compound	space group	case	theory	remark	result
Ta2WCN2	Amm2	(010) surface, 9.2 Å film	PBEsol	-	calculated band gap E_g 0.00 eV
monoclinic InGa2Al2Sb4As	Cm	-	SevenNet-l3i5 (machine-learned potential)	-	ΔE_f -0.18 eV atom⁻¹
tetragonal TiTaAl6	P4/mmm	vanadium on the Ti site, doped at 1 in 4, biaxially strained by +1% in the (001) plane	PBE	-	substitution energy 0.56 eV
Ti2STeSe2	-	sheet	PET-MAD-S 1.6 (machine-learned potential)	doubtful: the cell and its end members may not have kept one structure	ΔE_mix vs. isostructural 2D Ti2SSe3 and 2D Ti2STe3 2.856 meV atom⁻¹
orthorhombic SnSi3	Cmcm	(001) face, d_slab = 4.0 Å, hydrogen termination	LDA	-	ionisation energy 5.17 eV
trigonal Mo4S5Se3	P3m1	Bi_S center (site 5 of 5), substitution level 1/15	PBE+D3(BJ)	doubtful	total spin magnetic moment of the cell 0.439 Bohr magnetons; maximum site-projected spin moment 0.063 Bohr magnetons
rhombohedral Zn2GaAl3O8	R-3m	Cu_Zn center, substitution level 1/4	PBEsol	-	total spin magnetic moment of the cell 0.998 Bohr magnetons; maximum site-projected spin moment 0.618 Bohr magnetons
orthorhombic FeCo3Ni4B4	Amm2	-	LAK	-	total magnetic moment per atom 0.64 Bohr magnetons per atom
orthorhombic BaI2	-	(001) face, film thickness 5.3 Å	PBEsol	-	average nearest-neighbor distance 3.425 Å; distance between the top and bottom atomic planes of the slab 3.434 Å; closest atom–atom distance 3.425 Å
Cd2SbPS6	-	atomically thin sheet	r2SCAN+D3(BJ)	doubtful	conduction band minimum below the vacuum level 4.48 eV
MgZn4O5	Cm	neutral O vacancy (site 3 of 5), 30-atom cell	r2SCAN	-	average displacement of first-nearest-neighbor atoms away from the defect site -0.212 Å; largest host-atom relaxation distance 0.225 Å
orthorhombic Pt2GeSi	Pmma	(100) face, film thickness 7.4 Å	vdW-DF	doubtful	work function φ 4.93 eV
monoclinic Sc3In3AlN7	Cm	neutral V_N center (next to 2 Al, 3 In and 1 Sc), 28-atom host supercell, chemical potentials taken from the elemental phases	PBE	doubtful: it includes the strain energy of another functional's geometry	formation energy E_f 2.62 eV
L10 FePt	P4/mmm	(101) surface, 4.4 Å film	PBEsol	-	surface energy 2.08 J/m^2
hexagonal TaNbC2	P-6m2	-	PBEsol	-	V/N 11.0 A^3/atom
rhombohedral PtCdAl4	R-3m	(11-20) face, film thickness 8.5 Å	PBEsol	-	average nearest-neighbor distance 2.529 Å; distance between the top and bottom atomic planes of the slab 7.128 Å; closest atom–atom distance 2.424 Å
HfZrSe6	-	sheet	PBEsol	-	maximum zone-centre phonon frequency ω_max of the modelled cell 286.5 cm-1; ΔE_mix vs. isostructural 2D ZrSe3 and 2D HfSe3 0.205 meV atom⁻¹
GaAl3N3P	P3m1	(11-20) surface, 6.6 Å film	PBEsol	doubtful: it includes the strain energy of another functional's geometry	surface energy 1.05 J/m^2
tetragonal Ba3GeO5	I4/mcm	neutral V_Ba center (10-fold site), periodic cell with 36 atoms	r2SCAN	-	total spin magnetic moment of the cell 2 Bohr magnetons; maximum site-projected spin moment 0.454 Bohr magnetons
Mg2Si	Fm-3m	Sb substituting for Mg, 1 in 32	PBEsol	-	lattice parameter along the a axis 6.338 Å; mean distance between the dopant and its 4 nearest neighbours 2.780 Å; relative variation of the volume per atom 0.598 %
monoclinic Hf2ZrS6	C2/m	atomically thin sheet, 1L	PET-OMAD-S+D3(BJ) (machine-learned potential)	-	cleavage energy E_cl 0.66 J/m^2
trigonal Ga2AlAs3	P3m1	neutral Al_Ga center (site 2 of 2), 24-atom host supercell, chemical potentials taken from the elemental phases	PBE	-	formation energy E_f -0.27 eV
PdSeS	P212121	(010) surface, 5.8 Å film	PBEsol	-	surface energy 0.42 J/m^2
triclinic Zn3CdGe2Si2O12	P1	-	r2SCAN	-	ΔE_f -1.95 eV atom⁻¹